DFT results

DFT-PBEsol run on Cu at the Ir Σ3 (112)[11̄0] symmetric tilt GB (fcc), one impurity atom per 0.72 nm² (remark: the same calculation in r2SCAN missed its lab check) finished: segregation energy at the preferred site with respect to the substitutional position in bulk Ir (negative = exothermic) = -0.20 eV
RPBE run on Ti at the coincidence interface of Ir(111) with Ti-terminated TiN(111), one solute atom per 1.02 nm², matched at 16:13 surface cells, rotated by 13.9°, TiN strained by 0.8% and 0.8% (remark: not checked against measurements; an idealized interface, with no sites tried inside the TiN) finished: segregation energy at the preferred site with respect to the substitutional position in bulk Ir (negative = exothermic) = 0.15 eV
RPBE run on P at the coincidence interface of Ir(111) with O-terminated α-quartz SiO2(0001), one solute atom per 0.83 nm², matched at 13:4 surface cells, rotated by 13.9°, SiO2 strained by -0.4% and -0.4% (remark: not checked against measurements; an idealized interface, with no sites tried inside the SiO2; the partner has distorted) finished: segregation energy at the preferred site with respect to the substitutional position in bulk Ir (negative = exothermic) = -3.40 eV